Simulation summary

Q: What does PBEsol give for the (101) surface of AgSn (space group I4/m) (8.9 Å film)?
A: The γ_surf is 0.6 J/m².

Task: estimate the PBEsol result for a (100)-oriented surface of tetragonal Ti₄CuBi₂ (space group #140) (10.5 Å thin film).
Answer: γ_surf 1.5 J/m²

Task: estimate the TM result for a (001)-oriented surface of α-Gd₂S₃ (7.5 Å thin film) (remark: doubtful: it includes the strain energy of another functional's geometry).
Answer: γ_surf 1.0 J/m²

Task: estimate the r2SCAN result for a (001)-oriented surface of tetragonal Hf₄TiN₄ (space group #87) (6.8 Å thin film).
Answer: γ_surf 1.7 J/m²

Q: What does BEEF-vdW give for a (100)-oriented surface of tetragonal MgPt₅Pd₂ (space group #139) (9.7 Å thin film) (remark: doubtful: it includes the strain energy of another functional's geometry)?
A: The γ_surf is 1.8 J/m².

Q: What does r2SCAN give for the (11-20) surface of SnGe4Se2Te3 (space group R3m) (8.3 Å film)?
A: The γ_surf is 0.2 J/m².

Task: estimate the PET-OMat-S (machine-learned potential) result for a (112̄0)-oriented surface of rhombohedral SrZrPI (space group #160) (8.1 Å thin film).
Answer: γ_surf 0.5 J/m²

Task: estimate the PBEsol result for the (110) surface of Ba5AgZn4 (space group P4/mmm) (5.7 Å film).
Answer: γ_surf 0.5 J/m²

Task: estimate the r2SCAN result for a (101)-oriented surface of tetragonal Ca₃W₂N₆ (space group #139) (11.4 Å thin film).
Answer: γ_surf 1.1 J/m²

Q: What does PBEsol give for a (112̄0)-oriented surface of hexagonal TaW₂MoP₄ (space group #187) (8.1 Å thin film)?
A: The γ_surf is 2.7 J/m².

Q: What does HISS give for a (100)-oriented surface of tetragonal VW₈ (space group #139) (14.1 Å thin film) (remark: doubtful: it includes the strain energy of another functional's geometry)?
A: The γ_surf is 4.9 J/m².

Q: What does PBEsol give for the (110) surface of Tl2ReCl2Br4 (space group C2/m) (17.2 Å film) (remark: not the ground state)?
A: The γ_surf is 0.0 J/m².

Q: What does PBEsol give for a (100)-oriented surface of tetragonal TaNb₂CrN₂ (space group #129) (4.6 Å thin film)?
A: The γ_surf is 3.0 J/m².

Task: estimate the PET-OMat-S (machine-learned potential) result for a (010)-oriented surface of orthorhombic GaAl₂As₂Sb (space group #44) (6.2 Å thin film).
Answer: γ_surf 0.7 J/m²

Q: What does r2SCAN give for a (112̄0)-oriented surface of trigonal NbTi₂SiC₄ (space group #156) (4.9 Å thin film)?
A: The γ_surf is 2.0 J/m².

Q: What does PBEsol give for a (101̄0)-oriented surface of hexagonal LaPtPdIn (space group #186) (4.0 Å thin film)?
A: The γ_surf is 1.4 J/m².

Q: What does TM give for a (110)-oriented surface of tetragonal LiAlSe₂ (space group #122) (4.1 Å thin film)?
A: The γ_surf is 0.3 J/m².

Task: estimate the PET-OMat-S (machine-learned potential) result for a (001)-oriented surface of tetragonal CrAl₈ (space group #139) (3.9 Å thin film).
Answer: γ_surf 1.1 J/m²

Q: What does MACE-MPA-0 (machine-learned potential) give for the (110) surface of Ta2SnO6 (space group C2/m) (10.6 Å film)?
A: The γ_surf is 0.5 J/m².

Task: estimate the r2SCAN result for a (010)-oriented surface of orthorhombic ordered NiGe₀.₅Si₀.₅ (space group #26) (5.6 Å thin film).
Answer: γ_surf 2.1 J/m²

Task: estimate the rev-vdW-DF2 result for the (110) surface of SrRhAuGa2 (space group P4/nmm) (4.4 Å film) (remark: doubtful: it includes the strain energy of another functional's geometry).
Answer: γ_surf 1.1 J/m²

Task: estimate the r2SCAN result for a (100)-oriented surface of orthorhombic In₄GaP₄Sb (space group #44) (8.4 Å thin film).
Answer: γ_surf 0.6 J/m²

Task: estimate the LDA result for a (100)-oriented surface of tetragonal UCu₂Si₂ (space group #139) (3.9 Å thin film) (remark: doubtful: it includes the strain energy of another functional's geometry).
Answer: γ_surf 2.1 J/m²

Task: estimate the r2SCAN result for a (100)-oriented surface of orthorhombic Al₃As₂Sb (space group #31) (12.4 Å thin film).
Answer: γ_surf 0.7 J/m²

Task: estimate the PBEsol result for a (101)-oriented surface of tetragonal ScTi₂Ga₄ (space group #139) (4.2 Å thin film).
Answer: γ_surf 1.6 J/m²

Task: estimate the PBEsol result for a (100)-oriented surface of orthorhombic CaAu₂Al (space group #62) (7.5 Å thin film).
Answer: γ_surf 1.3 J/m²

Task: estimate the HSE06 result for a (100)-oriented surface of monoclinic Sr₂Pt₂Sn (space group #15) (9.8 Å thin film) (remark: doubtful: it includes the strain energy of another functional's geometry).
Answer: γ_surf 0.7 J/m²

Task: estimate the LDA result for a (112̄0)-oriented surface of rhombohedral PbSnSSe (space group #160) (4.2 Å thin film) (remark: doubtful: it includes the strain energy of another functional's geometry).
Answer: γ_surf 0.4 J/m²

Task: estimate the HSE12 result for the (001) surface of Rh2Pt (space group I4/mmm) (11.5 Å film) (remark: doubtful: it includes the strain energy of another functional's geometry).
Answer: γ_surf 3.0 J/m²

Task: estimate the LDA result for the (0001) surface of Ni3Cu2Al (space group P-3m1) (18.5 Å film) (remark: doubtful: it includes the strain energy of another functional's geometry).
Answer: γ_surf 2.4 J/m²

Task: estimate the LDA result for a (112̄0)-oriented surface of trigonal SrMgZn₂Ge₂ (space group #164) (4.3 Å thin film) (remark: doubtful: it includes the strain energy of another functional's geometry).
Answer: γ_surf 1.0 J/m²

Q: What does r2SCAN give for the (100) surface of Pd5Au7 (space group C2/m) (12.8 Å film)?
A: The γ_surf is 1.4 J/m².